| compound | space group | functional | r2SCAN+U Reuss bulk modulus BR at 300 K [GPa] |
|---|---|---|---|
| stoppaniite (Fe₂Be₃Si₆O₁₈) | - | r2SCAN+U, Reuss's bound at 300 K | 173.0 |
| orthorhombic tungsten dioxide | Pnma | r2SCAN+U, Reuss's bound at 300 K | 223.9 |
| AlTiB₂O₆ | R-3 | r2SCAN+U, Reuss's bound at 300 K | 193.6 |
| MgTiB₂O₆ | R-3 | r2SCAN+U, Reuss's bound at 300 K | 143.8 |
| NiO₂ (nickel dioxide) | Fd-3m | r2SCAN+U, Reuss's bound at 300 K | 119.3 |
| Sm7Mo7O30 | R-3 | r2SCAN+U, Reuss's bound at 300 K | 137.6 |
| Ni2TiO4 | Fd-3m | r2SCAN+U, Reuss's bound at 300 K | 188.8 |
| TiPt₂O₆ | Pnnm | r2SCAN+U, Reuss's bound at 300 K | 224.3 |
| Fe₂Be₂GeSiO₈ | R3 | r2SCAN+U, Reuss's bound at 300 K | 145.8 |
| Tm2Mo2O7 | P1 | r2SCAN+U, Reuss's bound at 300 K | 152.3 |
| LaTiRuO6 | P6322 | r2SCAN+U, Reuss's bound at 300 K | 144.5 |
| Mn₂SrO₃ | Cmc2₁ | r2SCAN+U, Reuss's bound at 300 K | 92.4 |